Simulation summary

We ran r²SCAN on orthorhombic Al1 V1 Zr1 (space group No. 38) and found that its density is 5.31 g/cm³, its energy above competing phases is 61 meV/atom, its cohesive energy is 4.98 eV/atom and its states at Fermi level is 0.73 per eV per atom.

We ran r²SCAN+rVV10 on triclinic As1 In3 Se6 (space group No. 2) and found that its formation energy is -0.51 eV per atom.

When the (303̄1) face of hexagonal Ga2 Ni3 Tm1 (space group No. 191) (spin polarization neglected) is calculated with r²SCAN, the surface energy is 1.67 J/m².

When the (111̄) face of monoclinic Ni15 O32 Pd1 Si8 (space group No. 12) (different surface termination) is calculated with r²SCAN+U, the surface energy is 1.92 J/m².

When V_O× in triclinic Ga4 O9 Sr3 (space group No. 2) (in the oxygen-rich limit) is calculated with HSE, the formation energy is 4.14 eV.

We ran G0W0 from r²SCAN on cubic hafnium oxysulfide (HfOS) (space group No. 198) and found that its calculated band gap by G0W0 is 4.35 eV.

When orthorhombic Ag3 Na5 S4 (space group No. 49) is calculated with r²SCAN, the calculated band gap is 1.96 eV.

We ran r²SCAN on NaErTi2O6 (space group Pmc21) and found that its bulk modulus is 165 GPa.

When tetragonal Mo3 N4 Ta3 (space group No. 99) is calculated with r²SCAN, the elongation of the equilibrium shape is 1, the flatness of the equilibrium shape is 1.7, the share of the equilibrium shape on its main form of face is 45 %, the mean surface energy of the equilibrium shape is 1.984 J/m², the formation energy of a 5 nm particle is -0.654 eV per atom and the sphericity of the equilibrium shape is 0.83.

We ran r²SCAN+rVV10 on VF3 (space group R-3c) and found that its density is 3.75 g/cm³, its energy above competing phases is -127 meV/atom and its cohesive energy is 5.20 eV/atom. In experiments on it, the density is 3.363 g/cm³ (hexagonal) and the cohesive energy is 5.09 eV per atom (heats of formation).

We ran GGA-PBEsol on Ti2Ag (space group I4/mmm) and found that its density is 6.79 g/cm³, its energy above competing phases is -15 meV/atom and its states at Fermi level is 0.68 per eV per atom.

When monoclinic Hf3 Sc1 Si4 (space group No. 6) is calculated with r²SCAN, the shear modulus is 94 GPa and the Young's modulus is 233 GPa.